Calculated properties

Calculations on a Ga substitutional on Ge (site 1 of 3) in Ni<sub>3</sub>PdSr<sub>2</sub>Ge<sub>4</sub> (space group C222) (1 of 12 replaced) with rev-vdW-DF2 yield a DOS within ~0.4 eV of E<sub>F</sub> of 0.596 states/eV per atom. Calculations on Zn<sub>2</sub>HgMgSe<sub>4</sub> (space group I-4) with PBEsol yield a C<sub>44</sub> of 28.60 GPa, a highest Gamma-point phonon wavenumber of the calculated cell of 277.9 cm^-1, an isotropic Poisson ratio (VRH) of 0.340, a polycrystalline longitudinal elastic wave velocity v<sub>l</sub> of 3.850 km/s, a transverse elastic wave velocity in the polycrystal of 1.898 km/s and a Debye temperature derived from elastic moduli of 217.7 K.